Calculations on Ba<sub>2</sub>MnNbO<sub>6</sub> in I4/mmm with r2SCAN+U yield an electron DOS mass m<sub>de</sub> of 2.1 m₀, an effective density of states for electrons at T = 300 K of 7.6e+19 per cm³, an energy distance to the next-lowest conduction band with the same spin orientation of 1.22 eV, a valence-band hole effective mass of 0.77 m₀, a m<sub>h</sub>* (DOS) of 1.9 m₀ and a valence-band effective DOS at 300 K of 6.3e+19 per cm³. With r2SCAN, we obtain for CoNi in Pmmn a Fermi-level density of states of 0.63 per eV per atom. Calculations on Cu<sub>2</sub>Au<sub>5</sub>In in I4/mmm with r2SCAN yield a lightness in the CIE L*a*b* color space of 82, a CIELAB a* of 11, a b* of 6 and a chroma in the CIE L*a*b* colour space of 12. Calculations on KNa<sub>2</sub>FeO<sub>3</sub> in Pnma with r2SCAN+U yield an elastic stiffness constant C<sub>11</sub> of 109 GPa, an elastic stiffness constant C<sub>12</sub> of 43.0 GPa, an elastic stiffness constant C<sub>13</sub> of 35.5 GPa, an elastic stiffness constant C<sub>22</sub> of 111 GPa, an elastic stiffness constant C<sub>23</sub> of 40.5 GPa and an elastic stiffness constant C<sub>33</sub> of 91.4 GPa. Calculations on PdPt<sub>5</sub>Sn<sub>2</sub> in Pbam with r2SCAN yield a mean atoms-in-molecules (AIM) basin volume for Pd of 15.1 Å3, a mean atoms-in-molecules (AIM) basin volume for Pt of 17.4 Å3 and a mean atoms-in-molecules (AIM) basin volume for Sn of 13.8 Å3. With r2SCAN+rVV10, we obtain for RbIn2NpCl6 in R3 an energy above the hull (EAH) of 87 meV/atom, a crystal binding energy relative to isolated atoms of 3.70 eV atom⁻¹, a crystallographic density D<sub>x</sub> of 3.92 g/cm³ and a formation energy per atom including spin-orbit coupling of -1.785 eV atom⁻¹. Calculations on K<sub>2</sub>U<sub>3</sub>O<sub>8</sub>(IO<sub>3</sub>)<sub>4</sub> in P-1 with r2SCAN shifted to the HSE06 gap yield a long-wavelength limit of the optical refractive index n<sub>∞</sub> of 1.90, a high-frequency relative permittivity of 3.63, a real refractive index (589 nm) of 1.95, a long-wavelength birefringence of 0.140, a double refraction for 589 nm light of 0.150 and an Abbe number V<sub>d</sub> of 28. Calculations on Pd<sub>2</sub>CuAl in Fm-3m with r2SCAN yield a calculated E<sub>gap</sub> of 0.00 eV. With r2SCAN, we obtain for Ca<sub>2</sub>ZnGa in Amm2 an EFG V<sub>zz</sub> (Zn) of 7.00 ×10²¹ V/m², a Zn-site field-gradient asymmetry parameter of 0.58, an unsigned quadrupole coupling constant (QCC) of Zn of 20.7 MHz, a highest ν<sub>NQR</sub>(Zn) of 5.86 MHz, an EFG V<sub>zz</sub> (Ga) of 8.28 ×10²¹ V/m² and a Ga-site field-gradient asymmetry parameter of 0.65. With r2SCAN, we obtain for Hf3Se4 in C2/m a DOS at E<sub>F</sub> with SOC of 0.44 per eV per atom. With r2SCAN, we obtain for Sc<sub>4</sub>AuSnO in Cmcm a mean atoms-in-molecules (AIM) basin volume for Sc of 11.9 Å3, a mean atoms-in-molecules (AIM) basin volume for Au of 37.4 Å3, a mean atoms-in-molecules (AIM) basin volume for Sn of 38.7 Å3 and a mean atoms-in-molecules (AIM) basin volume for O of 12.2 Å3. Calculations on ZrNiAs in P6<sub>3</sub>/mmc with r2SCAN yield a small-sphere absorption in water over the 400–700 nm range of 12 μm²/μm³ and a small-sphere absorption in water over the 700–1350 nm range of 4.9 μm²/μm³. Calculations on PdZn<sub>3</sub>Al<sub>12</sub> in P4/mmm with r2SCAN yield an ε<sub>2</sub>^inter(0.5 eV) of 234, an ε<sub>2</sub>^inter(0.75 eV) of 94, an ε<sub>2</sub>^inter(1 eV) of 50, an ε<sub>2</sub>^inter(1.25 eV) of 30, an ε<sub>2</sub>^inter(1.5 eV) of 23 and an ε<sub>2</sub>^inter(2 eV) of 31. Calculations on C<sub>12</sub>H<sub>10</sub>Hg in P2<sub>1</sub>/c with r2SCAN+rVV10 shifted to the HSE06 gap yield an optical absorption edge at 1 μm⁻¹ (direct transitions only) of 4.90 eV, a calculated onset energy in excess of the band gap E<sub>g</sub> of 0.19 eV, an optical absorption edge at 10 μm⁻¹ (direct transitions only) of 4.96 eV, a direct contribution to the absorption coefficient at 589 nm of 0.00 per μm and a limiting efficiency of a 0.5-micrometre-thick solar cell based on the direct absorption spectrum of 0.0 %. Calculations on ScTi<sub>2</sub>ZnC in P4/mmm with r2SCAN yield a number of 3d electrons per scandium atom in filled states of 2.0, a Sc 3d-band center vs. E<sub>F</sub> (occupied states) of -1.90 eV, a number of 3d electrons per titanium atom in filled states of 2.9, a Ti 3d-band center vs. E<sub>F</sub> (occupied states) of -1.74 eV, a number of 3d electrons per zinc atom in filled states of 9.9 and a Zn 3d-band center vs. E<sub>F</sub> (occupied states) of -6.71 eV. Calculations on Na<sub>2</sub>GaBS<sub>4</sub> in I-4 with r2SCAN yield a formation energy from the elements of -0.98 eV atom⁻¹.